compound, space group, method, formation energy [eV per atom]
AgFeSe₂, Pna2₁, r2SCAN+rVV10, -0.28
matlockite-type BaFI, -, HSE06+D3, -3.18
Li6Cd3As4, R3m, r²SCAN, -0.65
HOTi₂, P3̄m1, r²SCAN, -1.57